Calculations on Al5W (space group P6322) with PW91 yield a density of states within about 0.4 eV of the Fermi level of 0.175 states/eV per atom.